Calculated properties

## tantalum(III) nitride (TaN) (#187), self-supporting film (orientation (0001), thickness 1.3 nm), 9 atomic layers, both faces Ta-terminated, with 6.7 H atoms/nm² adsorbed in an ordered layer on the top face, 300 K, current along [1-100]
RPBE on rescaled r2SCAN geometries results
remark: not checked against measurements; a slightly lower magnetic state may exist; for the clean film: functionals differ widely on its moments
ballistic conductance normalised by that of the bare film for the same transport direction: 0.591

## niobium monoarsenide (NbAs) (#109), self-supporting film (orientation (100), thickness 0.69 nm), 4 atomic layers, with 2.4 F atoms/nm² adsorbed in an ordered layer on the top face, 300 K, current along [001]
PBEsol + non-self-consistent spin-orbit coupling on rescaled r2SCAN geometries results
remark: not checked against measurements; a slightly lower magnetic state may exist; for the clean film: a slightly lower magnetic state may exist
ballistic conductance normalised by that of the bare film for the same transport direction: 0.943

## Al3Sc (Pm-3m), free-standing 0.71 nm thick (111) film, 3 atomic layers, with 3.5 H atoms/nm² adsorbed in an ordered layer on the top face, 300 K, current along [1-21]
r²SCAN results
remark: not checked against measurements; for the clean film: very sensitive to the Fermi level
ballistic conductance normalised by that of the bare film for the same transport direction: 1.32